## clean molybdenum (110) surface, reaction MoCl5 → MoCl4* + Cl* at a full inhibitor layer of pivalic acid (bound by tBuCOOH → C5H9O* + O* + ½ H2; 2.6 per nm²), in-plane cell area 1.54 nm², pressure of the gas 10 Pa
transition-state theory on optB88-vdW//r2SCAN+rVV10 results
remark: not checked against measurements; from a constrained structure, not a true saddle; other bonds change too; the inhibitors move aside, over an unknown barrier; the top may be a constrained point on the way into the layer; with estimated vibrations
log10 of the reverse rate constant in s⁻¹ (400 °C): 5.9

## LaAg2 (No. 74), crystal structure from r²SCAN, cell edges a, b, c in order of increasing length
r2SCAN + SOC + Boltzmann transport with a constant mean free path results
remark: the same calculation in r2SCAN missed its lab check
apparent carrier density from the size of the mean Hall coefficient at 295 K: 10.6 ×10²² cm⁻³
Hall mobility at 295 K per nm of mean free path: 0.390 cm²/(V s)

## In-Ga-Zn oxide (amorphous, 3:1:2 metal atomic ratio), In atom (neighbours O at 2.10, 2.11, 2.14, 2.19 and 2.33 Å; nearest metal Zn at 2.90 Å; 1.91 Å from the defect) at an O vacancy (charge +1; the missing O was bonded to 2 In, 1 Ga and 1 Zn; nearest metals In at 1.7 Å, In at 1.9 Å, Ga at 2.2 Å, Zn at 3.0 Å and Ga at 3.4 Å)
LAK on r2SCAN geometries results
remark: a learned potential made the glass; it may ionize in a larger cell; this form is never the stable one in HSE06
net s spin on the atom (in its PAW sphere): 0.032 electrons
net p spin on the atom (in its PAW sphere): 0.040 electrons
net d spin on the atom (in its PAW sphere): 0.011 electrons

## gas-phase reaction Hf(CH3)2Cp2 + Si(NH2)4 → Hf(CH3)(NH2)Cp2 + Si(CH3)(NH2)3, second reactant: a molecular model of an amino group; surface modeled: silicon nitride
ωB97X-D3(BJ) results
Hf-C distance (reacting bond in the first reactant): 2.25 Å
Hf-C Mayer bond order (reacting bond in the first reactant): 1.07
Hirshfeld charge on the Hf in the first reactant: 0.53 e
Si-N distance (reacting bond in the second reactant): 1.72 Å
Si-N Mayer bond order (reacting bond in the second reactant): 1.18
Hirshfeld charge on the Si in the second reactant: 0.46 e

## N on O's site in amorphous In-Ga oxide (In:Ga = 1:2), at an O site originally bonded to Ga at 1.90 Å, Ga at 1.90 Å, Ga at 1.97 Å, In at 2.54 Å
hybrid DFT (HSE06) results
remark: a learned potential made the glass; not checked against measurements, and a related check on crystals missed; one site in one model
transition level above valence band (+1/-1): 1.56 eV

## α-aluminium oxide, Co interstitial (Co_{i}), total spin moment of 2 μB in the +3 charge state and 3 μB in the +2 charge state, with a metastable structure in the +3 charge state
HISS results
remark: a lower electronic state was found; this method missed its lab check
transition level above valence band (+3/+2): 1.38 eV
transition level below conduction band (+3/+2): 8.07 eV

## quartz (silicon dioxide) (No. 154), Ga on the Si site complexed with N on the O site (Ga_{Si}–N_{O}), charge +1, spin 1/2, about C1 symmetry, nucleus: Si with 4 O at 1.58 to 1.73 Å, 2.83 Å from the atom with the most spin
hybrid DFT (HSE06) results
net spin on the atom (in its Voronoi cell): 0.004 electrons
net s spin on the atom (in its PAW sphere): -0.001 electrons
net p spin on the atom (in its PAW sphere): -0.002 electrons
net d spin on the atom (in its PAW sphere): 0.002 electrons

## tetragonal (P42/nmc) phase of Hf0.5Zr0.5O2 doped with In on 18.8% of cation sites, with 4.69% of the O sites vacant for charge compensation, zero pressure, one Hf13Zr13In6O61 SQS
DFT (LDA) results
remark: the same calculation in r2SCAN+rVV10 missed its lab check; the tetragonal cell is distorted, and is tetragonal only on average; nearer to cubic than to tetragonal
mean static permittivity (at fixed strain): 27.2
lowest principal static permittivity (at fixed strain): 23.7
middle principal static permittivity (at fixed strain): 27.5
highest principal static permittivity (at fixed strain): 30.5

## gas-phase dissociation VMe → V + CH3
ωB97M-V//ωB97X-D3(BJ) results
remark: not checked against measurements; a ground state's spin is unsure
bond dissociation energy at 0 K: 2.22 eV

## Si(001)-(2×1) slab with the remaining surface sites passivated by hydrogen, band of the scissor of SiH2 bonded to Cl and Sn (one mode per cell) at the reacting site after the step SiH2Cl2(g) → SiH2Cl* + Cl* (at the two atoms of one dimer (bare Si and bare Sn)), 2.4 nm² surface cell
rev-vdW-DF2 results
remark: not checked against measurements; the product may have lower forms
infrared intensity (per cell, field normal to the surface): 21 km/mol

## InGaZnO4 in the amorphous phase, O atom (bonded to 3 In and 1 Ga; 2.95 Å from the defect) at interstitial H (charge +1; as a hydroxyl; nearest metals Ga at 2.5 Å, In at 2.6 Å, In at 2.8 Å, Zn at 2.8 Å and Ga at 2.8 Å)
HSE06 on r2SCAN geometries results
remark: such values missed their lab check; a learned potential made the glass; the sign means little, as η is near 1
quadrupole coupling C_Q of ¹⁷O: -4.12 MHz

## clean (111) surface of platinum, one impact of a neutral 4 eV Xe atom, impact at 45° to the surface normal on a slab at 0 K, incoming line at perpendicular distances of 1.72 and 1.99 Å from two uppermost Pt atoms, depth positive below the highest host atom and negative above
r2SCAN molecular dynamics results
remark: one trajectory, not a mean
kinetic energy of the slab (at 1.3 fs): 0.00 eV
kinetic energy of the slab (at 27.2 fs): 0.00 eV
kinetic energy of the slab (at 53.7 fs): 0.00 eV
kinetic energy of the slab (at 80.2 fs): 0.00 eV
kinetic energy of the slab (at 107.3 fs): 0.01 eV
kinetic energy of the slab (at 136.7 fs): 0.27 eV

## CH2CH* → CH2* + CH* on Al-terminated γ-TiAl(110)
rev-vdW-DF2 results
remark: this method missed its lab check
activation barrier from the adsorbed reactant: 0.87 eV

## dissociative electron attachment to gas-phase BiI producing Bi⁻ and I
r2SCAN-D4//ωB97X-D3(BJ) results
remark: not checked against measurements
thermochemical threshold energy at 0 K: 1.08 eV

## ZrO2 in the tetragonal P42/nmc phase with 3.12% anion-site N substitution and compensating vacancies on 1.56% of the O sites, no external stress, supercell composition Zr32O61N2
DFT-PBEsol results
remark: the same calculation in r2SCAN+rVV10 missed its lab check
mean static permittivity (at fixed strain): 47.0
lowest principal static permittivity (at fixed strain): 21.3
middle principal static permittivity (at fixed strain): 58.5
highest principal static permittivity (at fixed strain): 61.2

## clean ruthenium (0001) surface, reaction Hf(NMe2)4 → Hf(NMe2)3* + NMe2* (Hf(NMe2)4 = tetrakis(dimethylamido)hafnium) at a full inhibitor layer of bis(dimethylamino)dimethylsilane (bound by SiMe2(NMe2)2 → SiC6H17N2* + ½ H2; 1.9 per nm²), surface cell area 1.57 nm²
rev-vdW-DF2//r2SCAN+rVV10 results
remark: not checked against measurements; from a constrained structure, not a true saddle; the inhibitors move aside, over an unknown barrier
transition-state energy (relative to the separated reactants): 2.10 eV
activation barrier (from the adsorbed state): 2.68 eV
shift of the transition-state energy by the inhibitor (inhibited less uninhibited surface, each at its best site): 4.66 eV

## electron-impact cracking of CFBr gas to CBr⁺ + F + 2e⁻
B2GP-PLYP-D3(BJ)//ωB97X-D3(BJ) results
remark: this method's mean absolute error is over its lab check's limit
thermochemical threshold energy at 0 K: 13.60 eV

## Cl⁺ fragment ion production via e⁻ + MoOCl(OH) → MoO(OH) + Cl⁺ + 2e⁻ in the gas phase
B2GP-PLYP-D3(BJ)//ωB97X-D3(BJ) results
remark: not checked against measurements
thermochemical threshold energy at 0 K: 17.24 eV

## one Ni atom on free-standing monolayer 1T-HfS2 with two S vacancies, one in each face and as close as they can be
rev-vdW-DF2 on r2SCAN+rVV10 geometries results
remark: the same calculation in r2SCAN+rVV10 missed its lab check
binding energy (at its deepest site, against the free atom, positive if bound): 5.35 eV
energy relative to the free atom (at the transition state for passing through): -4.10 eV
energy relative to an adatom on the pristine sheet (at its deepest site): -0.91 eV
energy relative to an adatom on the pristine sheet (at the transition state for passing through): 0.34 eV

## OH-terminated a-WO3 (4.1 OH/nm²) as a model for tungsten native oxide, bis(ethylcyclopentadienyl)ruthenium adsorbed on a full inhibitor layer of acetic acid (bound by AcOH + OH* → C2H3O2* + H2O; 3.4 per nm²), less one molecule per cell,, surface cell area 1.46 nm²
HSE06-D3(BJ)//r2SCAN+rVV10 results
remark: not checked against measurements; its electronic state is in doubt; one patch of a glass that a learned potential made
molecular adsorption energy (negative if bound): -1.09 eV

## overlayer of CN on Si-terminated NiSi2(111), supercell area of 1.15 nm²
optB88-vdW//rev-vdW-DF2 results
remark: not checked against measurements; the surface itself rearranges; at best metastable in rev-vdW-DF2; lies above a mixture of thinner and denser layers in rev-vdW-DF2
mean formation energy per adsorbate (9.5 per nm², against CH4(g), NH3(g) and H2(g)): 2.76 eV

## the reaction CCN* → C2* + N* on Ni/Si-terminated NiSi(111)
harmonic transition-state theory on rev-vdW-DF2 results
remark: this method missed its lab check on barriers
log10 of the forward rate constant in s⁻¹ (200 °C): -3.8
log10 of the forward rate constant in s⁻¹ (300 °C): -0.7
log10 of the forward rate constant in s⁻¹ (400 °C): 1.5
log10 of the backward rate constant in s⁻¹ (300 °C, per site at unit coverages): 1.5

## Ag2ScAl (No. 225), at the r2SCAN equilibrium geometry
HSE06 + Boltzmann transport with a constant mean free path results
remark: not checked against measurements
transverse orbital magnetoresistance Δρ/ρ (averaged over three axes, with field times mean free path at 100 T nm): 0.83 %
transverse orbital magnetoresistance Δρ/ρ (averaged over three axes, with field times mean free path at 1000 T nm): 45 %
longitudinal orbital magnetoresistance Δρ/ρ (averaged over three axes, with field times mean free path at 100 T nm): 0.29 %
longitudinal orbital magnetoresistance Δρ/ρ (averaged over three axes, with field times mean free path at 1000 T nm): 5.1 %

## the gas-phase ligand exchange Ni(EtCp)2 + AlH3 → NiH(EtCp) + AlH2(EtCp)
transition-state theory with Eckart tunneling on PBE0-D3(BJ)//ωB97X-D3(BJ) results
remark: not checked against measurements; in ωB97M-V at 300 °C it's limited by the products' separation, so only an upper bound; overstated, as the saddle lies below the reactants
log10 of the rate constant in cm³ molecule⁻¹ s⁻¹ (100 °C, high-pressure limit): -17.0
log10 of the rate constant in cm³ molecule⁻¹ s⁻¹ (200 °C, high-pressure limit): -14.8
log10 of the rate constant in cm³ molecule⁻¹ s⁻¹ (300 °C, high-pressure limit): -13.4
log10 of the rate constant in cm³ molecule⁻¹ s⁻¹ (400 °C, high-pressure limit): -13.1